Simulation summary

Crystal & Symmetry & System & Theory & Result \\
\hline
β-TeO2 & Pbca & (010) surface, ending in O over Te, O and O & r2SCAN+rVV10 & vertical relaxation of surface oxygen (negative towards the centre of the slab) -0.10 angstrom \\
GaAl₄Sb₅ & Imm2, orthorhombic & Sb self-interstitial (Sbᵢ) & r2SCAN+rVV10 with HSE06 band edges & free-to-bound emission linewidth at room temperature (electron capture in charge state 0) 0.20 eV \\
BaVN2 & Cmce & (021) surface, ending in Ba over N & DFT-r2SCAN & vertical relaxation of surface barium (negative towards the centre of the slab) -0.08 angstrom \\
CaGeO3 wollastonite & P-1 & F on O's site, site 2i at 0.23 0.64 0.54 & r2SCAN with HSE06 band edges & no-phonon line energy for hole trapping by the defect in charge state -1 3.17 eV; structural relaxation energy after a defect of charge -1 captures a hole 1.49 eV; average phonon energy for hole capture in charge state -1 50 meV; lower limit on the Huang–Rhys factor for hole capture by a center of charge -1 29.8; classical barrier ΔE_b for non-radiative hole capture in the -1 charge state 0.47 eV; emission peak energy for radiative hole capture in charge state -1 1.68 eV \\